compound  symmetry  system  functional  result
AlGaO3  R32, no. 155  (10-11) face, top layer O, then Al, from the bulk band edges  HSE06  conduction band minimum below the vacuum level 3.16 eV
AlMgCa6  I4/mmm, no. 139  (101) face, top layer Ca, then Ca and Mg  r2SCAN  vacuum work function 2.86 eV